Calculated properties

Q: What does DFT (PBE) give for LuYCo₄ in No. 216?
A: The magnetic moment per atom is 0.62 μB/atom.

Q: What does DFT (PBEsol) give for GdAgGe in No. 189?
A: The magnetic moment per atom is 2.34 μB/atom.